Calculated properties

| formula | system | functional | ⟨d(C–Si)⟩ (defect C, 3 neighbors, 64-site cell, 1 k-point) [Å] |
|---|---|---|---|
| Si | bismuth at a substitutional site complexed with carbon at a substitutional site, charge -1, Cs but nearly C3v symmetry | RPBE at r²SCAN's lattice | 1.910 |